- the reaction Mo(C6H6)2(NH3)* → Mo(C6H6)(NH3)* + C6H6* on Mo/N-terminated β-Mo2N(001): harmonic transition-state theory on RPBE//rev-vdW-DF2 (remark: an adsorbate's ring lies on the surface, and has nearly left its metal; close to its periodic image, so may depend on the cell's size) log10 of the backward rate constant in s⁻¹ (300 °C, per site at unit coverages) 3.2
- Pt adatom on freestanding monolayer 1T-HfSe₂: r²SCAN+rVV10 most stable charge with Fermi level in mid gap 0.00 e
- amorphous In-Ga-Zn-O (In:Ga:Zn = 1:2:1), In atom (with a share of the trapped electrons; neighbours O at 2.16, 2.28 and 2.52 Å; nearest metal Ga at 3.02 Å; 2.48 Å from the defect) at interstitial H (charge -1; as a hydroxyl; nearest metals In at 2.5 Å, Zn at 2.6 Å, In at 2.7 Å, In at 2.7 Å and Zn at 2.8 Å): HSE06 ΔSCF on r²SCAN geometries (remark: not checked against measurements; a learned potential made the glass; it may ionize in a larger cell; metals trap two of the electrons, and in HSE06 such forms are almost never as stable as charge +1; includes a lasting rearrangement of the glass; without the cell's charged background, about 0.2 eV higher per unit of positive charge) core-level In 3d binding-energy shift (relative to its element's mean in the defect-free film) -0.59 eV
- bixbyite Y₂O₃(111) ALD starting surface with 3.1 bridging hydroxyls (OH) per nm², reaction O-H* + YCp3 → O-Y(C5H5)2* + CpH (first ligand exchange), surface supercell of 1.94 nm²: transition-state theory on rev-vdW-DF2//r²SCAN+rVV10 (remark: r2SCAN+rVV10 missed its lab check on barriers; a higher saddle may lie on the way) log10 of the rate constant of crossing the barrier in s⁻¹ (from the adsorbed state, 100 °C) 5.2, log10 of the rate constant of crossing the barrier in s⁻¹ (from the adsorbed state, 200 °C) 6.8, log10 of the rate constant of crossing the barrier in s⁻¹ (from the adsorbed state, 300 °C) 7.9, log10 of the rate constant of crossing the barrier in s⁻¹ (from the adsorbed state, 400 °C) 8.7